Simulation summary

formula & space group & system & theory & average volume per atom [Å³/atom] \\
\hline
PbSnSi$_2$Ge$_4$ & Fmm2, #42 & under biaxial strain of -3% in the (001) plane & PET-MAD-S 1.6 (machine-learned potential) & 25.0 \\
MoTiN$_2$ & P4/mmm, #123 & - & PET-OMAD-S (machine-learned potential) & 9.6 \\